How well do first-principles methods describe GdNi4B (P6/mmm)?

### Lattice constant a
| source | value | notes |
|---|---|---|
| expt. | 5.011 Å | 298 K |
| expt. | 5.012 Å | 298 K |
| PBE+U | 5 Å | calculated |

### Lattice constant c
| source | value | notes |
|---|---|---|
| expt. | 6.956 Å | 298 K |
| PBE+U | 6.958 Å | calculated |

### Net moment
| source | value | notes |
|---|---|---|
| expt. | 1.17 μB | saturation moment per atom |
| expt. | 1.07 μB | saturation moment per atom |
| expt. | 1.23 μB | saturation moment per atom |
| PBE+U | 1.172 μB/atom | calculated |
| r2SCAN | 1.173 μB/atom | calculated |